First-principles data

- ZrPtPd2 [Cmcm]: MACE-MPA-0 (machine-learned potential) lowest zone-center optical phonon frequency (negative if imaginary) 84.92 cm⁻¹
- RhAuSn2 [P-3m1]: r²SCAN formation enthalpy -0.34 eV per atom
- Heusler ScPd2In [Fm-3m]: r²SCAN formation enthalpy -0.90 eV per atom
- BaAuIn3 [I4mm], -1% isotropic strain within the (110) plane: r²SCAN volume 27.6 Å^3/atom